DFT results

DFT (PBE) predicts that PbZnSe$_{2}$ (lead zinc selenide) [#160] has a mean electron mass of 0.17 m_e.

r2SCAN meta-GGA predicts that a neutral vacant selenium site (Va$_\text{Se}$) in Cd$_{3}$HgSTe$_{2}$Se [#8] (32-atom cell, from the pure elements) has a defect formation energy of 2.07 eV.